[DFT-HSE06] Hf4TiN5 (I4/m), (110)-oriented surface, 14.9 Å film: WF = 2.61 eV
[DFT-HSE06] AgCuAu2Sn2 (Cmme), (110)-oriented surface, 10.6 Å film: WF = 4.34 eV
[DFT-HSE06] Y5Ir4In (P4/mmm), (110)-oriented surface, 7.1 Å film: WF = 3.58 eV
[MS1] Hf3Te (I-4), (110)-oriented surface, 7.9 Å film: WF = 3.81 eV
[DFT-HSE06] Y2CuSe (Cmcm), (100)-oriented surface, 15.4 Å film: WF = 2.87 eV
[vdW-DF-C09] RuIrCu, (101)-oriented slab, about 10 Å thick, with Ni for the outermost Cu: WF = 4.67 eV
[HISS] VMoMnFeAl (R3m), (11-20)-oriented surface, 6.1 Å film: WF = 4.75 eV
[DFT (LDA)] FeTi2Si2 (C2/m), (010) surface, 3.7 Å film: WF = 4.64 eV
[DFT-r2SCAN] CoPt3 (I4/mmm), (100)-oriented surface, 3.8 Å film: WF = 5.31 eV
[DFT-HSE06] CrCo3 (I4/mmm), (100) surface, 3.5 Å film: WF = 4.11 eV
[DFT-r2SCAN] MoPt3Cu2 (P4/mmm), (101)-oriented surface, 10.7 Å film: WF = 5.05 eV
[TM] ZrAgZn2 (Fm-3m), (110)-oriented surface, 11.3 Å film: WF = 4.33 eV
[DFT-r2SCAN] Hf2ZrCN2 (Immm), (010)-oriented surface, 11.4 Å film: WF = 2.39 eV
[DFT-PBEsol] Pt2B (Fddd), (010)-oriented surface, 6.4 Å film: WF = 5.47 eV
[DFT-PBEsol] TiTa2NbMo4 (R-3m), (11-20)-oriented surface, 11.3 Å film: WF = 4.64 eV
[DFT-r2SCAN] CrMo2CN2 (P-6m2), (11-20)-oriented surface, 7.0 Å film: WF = 4.45 eV
[vdW-DF2] TaRhP (Pnma), (001) surface, 10.7 Å film: WF = 4.68 eV
[DFT-r2SCAN] In2GaTe2Se (I4mm), (100)-oriented surface, 4.2 Å film: WF = 4.96 eV
[DFT-PBEsol] MnRuNiGa (F-43m), (110)-oriented surface, 8.3 Å film: WF = 4.74 eV
[DFT-HSE06] W5Ag2 (C2/m), (110)-oriented surface, 8.7 Å film: WF = 4.58 eV
[vdW-DF2] YZrCu2Ga2 (P-6m2), (11-20)-oriented surface, 8.5 Å film: WF = 4.35 eV
[DFT-r2SCAN] Au2Al (Pnma), (001)-oriented surface, 17.7 Å film: WF = 4.91 eV
[SOGGA] Ta2PtAl3 (P63/mmc), (10-10)-oriented surface, 4.5 Å film: WF = 4.29 eV
[DFT-PBEsol] Ir3Zn2Ga (Cmmm), (010)-oriented surface, 6.4 Å film: WF = 5.09 eV